Simulation summary

We ran DFT-HSE06 on Zn on Al's site next to interstitial H in wurtzite AlN (P63mc) (charge -1, spin 1/2, about Cs symmetry, nucleus: N with 3 Al at 1.84 to 1.88 Å, 1 Zn at 2.04 Å and 1 H at 2.07 Å, 2.07 Å from the atom with the most spin, mean of 2 alike) (remark: this charge is never the stable one) and found that its nitrogen-14 hyperfine interaction tensor eigenvalue closest to zero is 13.5 MHz, its ¹⁴N HFC principal value Aii (second largest in magnitude) is 13.6 MHz, its ¹⁴N hyperfine A-tensor eigenvalue with the largest absolute value is 26.8 MHz and its core-polarization contribution to the ¹⁴N isotropic hyperfine coupling constant is -4.01 MHz.